First-principles data

GaN with 8.33% cation-site Lu doping in the layered-hexagonal (h-BN-type) phase, layers held planar, +3% biaxial strain relative to the wurtzite phase's (0001) plane, one Ga44Lu4N48 SQS cell by r2SCAN+rVV10 (remark: not checked against measurements) -> ΔE vs. wurtzite film 373.6 meV per formula unit
dissociation of adsorbed NO into adsorbed N and O on Ni/Si-terminated NiSi(111) by harmonic transition-state theory on optB88-vdW//rev-vdW-DF2 (remark: the same calculation in rev-vdW-DF2 missed its lab check on barriers) -> log10 k_fwd (s⁻¹) at 200 °C 12.2, log10 k_fwd (s⁻¹) at 300 °C 12.3, log10 k_fwd (s⁻¹) at 400 °C 12.5, log10 of the reverse rate constant in s⁻¹ at 300 °C, per site at unit coverages -10.6
AlN (F-43m), slip by 1/6[11-2] on (111), in the glide set by HSE06 on r2SCAN geometries (remark: not checked against measurements) -> unstable stacking-fault energy, relaxed only along the normal 2281 mJ/m², generalized stacking fault energy (GSFE) at the end of the slip path, relaxed only normal to the fault plane -184 mJ/m²
wurtzite Al0.75Sc0.25N with Ca on 6.25% of the cation sites and compensating vacancies on 2.08% of the N sites, fully relaxed, single Al33Sc12Ca3N47 SQS by r²SCAN (remark: not checked against measurements) -> lattice constant a 3.280 Å, lattice parameter c 4.980 Å
Cu2O (Pn-3m), Ga_{Cu}, using elemental reference phases for the atomic chemical potentials by r2SCAN with HSE06 band edges (remark: not checked against measurements) -> midgap formation energy 0.16 eV, equilibrium charge state for a mid-gap Fermi level 0.00 e
clean (0001) surface of ruthenium, C atom (bonded to 3 H and O; one of 4 alike) of intact adsorbed Hf(OMe)4, adsorbed at an areal density of 0.99/nm² by r2SCAN ΔSCF on r2SCAN+rVV10 geometries (remark: not checked against measurements) -> initial-state part of the C 1s shift (relative to C bonded to 3 H and O in gaseous Hf(OMe)4, after adding the adsorbate-free surface's work function) 1.17 eV
Li-P co-doped wurtzite AlN with 16.7% Li and 16.7% P on the cation sites, fully relaxed, single Al32Li8P8N48 SQS by r2SCAN+rVV10 (remark: this method missed its lab check) -> electromechanical coupling factor kt² 9.7 %
H2O adsorbed on aminated monoclinic HfO2(001), with 3.8 bridging NH2 and 3.8 bridging OH per nm², coverage 0.95 per nm², intact by RPA+rSE@PBEsol//r2SCAN+rVV10 (remark: not checked against measurements; the surface is metastable, as it has a lower form; at best metastable, as a reacted form is lower in r2SCAN+rVV10) -> adsorption energy (negative if bound) -0.88 eV
gas-phase reaction MoO2Br2 + SiH(OSiH3)3 → MoH(O)2Br + SiBr(OSiH3)3, second reactant: a molecular model of a hydride; surface modeled: silica by ωB97M-V//ωB97X-D3(BJ) (remark: not checked against measurements) -> ΔH_rxn at 298 K 27.0 kJ/mol, free enthalpy of reaction ΔrG at 100 °C and 1 bar 20.2 kJ/mol, free enthalpy of reaction ΔrG at 200 °C and 1 bar 18.6 kJ/mol, free enthalpy of reaction ΔrG at 300 °C and 1 bar 17.0 kJ/mol, free enthalpy of reaction ΔrG at 400 °C and 1 bar 15.5 kJ/mol
Si(100)-(2×1), with one F on each dimer atom, one impact of a neutral 25 eV Ar atom, incident along the normal, on a line that passes 1.28 Å from F 1.5 Å above the top and 1.26 Å from Si at the top, slab at 0 K, at the moment of the greatest force on the projectile by PBEsol on r2SCAN geometries (remark: not checked against measurements; one trajectory, not a mean) -> E_pot relative to the resting slab plus the isolated projectile 4.24 eV
α-quartz SiO2 (P3221), O_{i}–O_{i}, q = +1, point group C1, approximately C2 by RPBE at r2SCAN's lattice -> bond length r(O–O) in the defect center 1.182 Å
AlB2-type MgB2 (P6/mmm) by r2SCAN + Boltzmann transport (remark: this method missed its lab check) -> electron mean free path λ along a at 295 K, from the ρλ product and the phonon-limited resistivity 13.5 nm, electron mean free path λ along c at 295 K, from the ρλ product and the phonon-limited resistivity 18.4 nm, current-weighted electron MFP along a at 295 K 18.3 nm, current-weighted electron MFP along c at 295 K 20.6 nm
ZnInGaO4 (R3m), Fe_{Ga}, ordered supercell, charge state 0, 5 unpaired spins, isotropic average by PBEsol (partly with r2SCAN force constants) + T-matrix and Boltzmann transport (remark: the same calculation in r2SCAN missed its lab check; leaves out scattering by the defect's spin or reorientation; the real, disordered material conducts heat much less well) -> lattice heat conductivity for 1 × 10¹⁷ defects per cubic centimetre at 300 K 23.2 W/(m K), κL at 300 K with 1 × 10¹⁸ defects/cm³ 23.2 W/(m K), lattice thermal conductivity κl (300 K, 1e19 defects/cm³) 23.2 W/(m K), κph (T = 300 K, N_def = 1 × 10²⁰ cm⁻³) 23.0 W/(m K), κ_lat(300 K) at a defect concentration of 1×10²¹ cm⁻³ 21.6 W/(m K)
bare Cu(111), reaction RuO4 → RuO3* + O* at a full inhibitor layer of methanethiol (bound by MeSH → CH3S* + ½ H2; 6.1 per nm²), 1.48 nm² cell by r2SCAN+rVV10 -> reacting Ru-O distance at the transition state 2.49 Å, reacting Ru-Cu distance at the transition state 2.81 Å, reacting O-Cu distance at the transition state 2.14 Å
tetragonal (P42/nmc) ZrO2 with Sc on 6.25% of the cation sites, compensating vacancies on 1.56% of the O sites and uncompensated vacancies on 3.12% of the O sites, stress-free, one quasi-random Zr30Sc2O61 cell by PBEsol (remark: the same calculation in r2SCAN+rVV10 missed its lab check) -> average low-frequency dielectric constant at constant strain 45.2, minimum principal value of the static relative permittivity tensor at fixed strain 21.8, intermediate principal value of the clamped static dielectric tensor 53.1, largest principal static εr at constant strain 60.8
dissociative electron attachment to gas-phase LaOCl yielding Cl⁻ and LaO by r2SCAN-D4//ωB97X-D3(BJ) (remark: not checked against measurements) -> thermodynamic threshold energy at 0 K 1.41 eV
aqueous cleavage of the Si-Si bond of SiH(OH)-SiH2 in the ring SiH(OH)(SiH2)3 (a cluster model of amorphous silicon) by HF, with 3 extra explicit water molecules and 1 M etchant, via an associative route by r2SCAN-D4/SMD//B3LYP-D4 (remark: this method missed its lab check; the change with temperature is unreliable) -> lg(k/s⁻¹) per bond from Eyring theory at 80 °C and c(etchant) = 1 mol/L 3.9
I-covered Al(111) at a coverage of 3.6 I atoms/nm², starting from the clean surface, 0.83 nm² supercell by r2SCAN+rVV10 -> number of severed backbonds in the slab cell 0.0
slab model of the monoclinic Hf0.5Zr0.5O2 (010) surface (P21/c, free-standing, 2 cation layers), alternately stacked hafnium and zirconium planes, uncoated by HSE06 on r2SCAN+rVV10 geometries (remark: not checked against measurements; it may have no barrier to the lower form; only metastable; the k-mesh can miss a band edge) -> electron affinity Eea of the termination with the higher vacuum energy, using the bulk conduction band edge 3.10 eV, E_vac − E_CBM(bulk) at the face with the lower vacuum level 2.87 eV
Zn in place of one Al atom in the top plane of the Al/Sc-terminated Al3Sc(111) surface by rev-vdW-DF2 (remark: this method missed its lab check on pure metals) -> Zn_Al defect formation energy with chemical potentials from solid Zn and solid Al 0.32 eV, segregation energy relative to the equivalent site 4.9 Å below the surface (negative if this site is favored) 0.17 eV
the reaction CH3C(CH2)(CH3)N* → CH3C(CH2)CH3* + N* on Mo(111) by optB88-vdW//rev-vdW-DF2 (remark: not checked against measurements) -> reaction energy for separately adsorbed reactants and products -0.60 eV
AlH(CH3)Cl on the Al-terminated (001) surface of θ-phase CuAl2 by RPBE//rev-vdW-DF2 (remark: the same calculation in rev-vdW-DF2 missed its lab check on binding energies) -> harmonic Gibbs free energy of adsorption at 10 Pa and 200 °C 0.16 eV, harmonic Gibbs free energy of adsorption at 10 Pa and 300 °C 0.43 eV, harmonic Gibbs free energy of adsorption at 10 Pa and 400 °C 0.69 eV
hydroxylated α-Al2O3(0001) surface (15.3 bridging OH nm⁻²), reaction O-H* + Al(OiPr)3 → O-Al(OiPr)2* + iPrOH (first ligand exchange), 1.37 nm² supercell by r2SCAN+rVV10 (remark: this method missed its lab check on barriers) -> energy barrier measured from the adsorbed state 0.36 eV, apparent barrier referenced to separated reactants -2.66 eV
ZrO2 with the monoclinic P21/c structure, Ni acceptors on 6.25% of the cation sublattice, O-site vacancies (3.12%) providing charge compensation, fully relaxed, single Zr30Ni2O62 SQS by HSE06 (remark: not checked against measurements) -> computed band-gap energy (counting any defect levels) 4.46 eV
gas-phase dissociative ionization e⁻ + S(OH)(OiPr) → S(OH)⁺ + OiPr + 2 e⁻ by ωB97M-V//ωB97X-D3(BJ) (remark: not checked against measurements) -> thermodynamic threshold energy at 0 K 12.25 eV
hydrolysis of the Si–N bond in the silicon nitride cluster model Si(NH2)F2-NH2 by water in aqueous solution, pure water, 3 explicit water molecules added, via the associative pathway by DLPNO-CCSD(T)/CBS//B3LYP-D4 plus ωB97M-V/SMD solvation (remark: this method missed its lab check) -> free energy of the pre-reaction complex with respect to the isolated reactants at 25 °C 24.1 kJ/mol, relative Gibbs energy of intermediate 1 (adduct, 25 °C, separated reactants = 0) 39.3 kJ/mol, ΔG(IM2) relative to isolated reactants (adduct, T = 25 °C) 49.7 kJ/mol, Gibbs free energy of the third intermediate (adduct) relative to the separated reactants at 25 °C -29.0 kJ/mol, G_rel of the 4th TS (Si–N bond-breaking step, 25 °C, separated reactants as reference) -7.0 kJ/mol, relative free energy of the product complex (PC) at 25 °C, with the sum of the isolated reactants set to zero -73.2 kJ/mol
BN (F-43m), interstitial P, with the pure elements as reservoirs by rev-vdW-DF2 with HSE06 band edges (remark: a lower state may be missing; the guest may have taken a host atom's site; not checked against measurements) -> midgap formation energy 14.60 eV, equilibrium charge state for a mid-gap Fermi level 1 e
NiAl (Pm-3m), Al vacancy at the antiphase boundary on (110), with a shift of 1/2[1-11], after sliding sideways from the ideal structure by r²SCAN -> relaxation volume Ω_rel in the bulk-like region distant from the fault -5.4 Å3
MgCu4In (F-43m) by r2SCAN with spin–orbit coupling (remark: not checked against measurements) -> spin-summed Fermi surface area 35.3 Å⁻², mean Fermi velocity vF 8.31 ×10⁵ m/s, density of states at the Fermi level 0.434 states/(eV atom)
β-Si3N4(0001) with 6.0 NH2 and 6.0 NH per nm², band of the torsion of CH3 bonded to N (mixed with the rock of CH3 bonded to N; the higher in wavenumber of 2 such; 2 modes per cell) at the reacting site after the step N-H* + HfCp(NMe2)3 → N-Hf(C5H5)(NMe2)2* + HNMe2, 1.5 nm² cell by r2SCAN+rVV10 (remark: the product may have lower forms; less sure, as it couples to atoms that were held) -> contrib. of named motion to band 51 %
gas-phase reaction InMe2(dmp) + H2O → InMe2(OH) + NMe2Pr, dmp: 3-dimethylaminopropyl by CCSD(T)//PBE0-D3(BJ) (remark: not checked against measurements) -> enthalpy of reaction at 298 K 6.2 kJ/mol
RhSi (Pnma), Rh_{Si} by r2SCAN + dilute-defect thermodynamics (remark: not checked against measurements) -> E_f,eff (low T, stoichiometric composition) 3.30 eV